DFT results

TiNiGe in Pnma; r2SCAN meta-GGA; bulk modulus: 172 GPa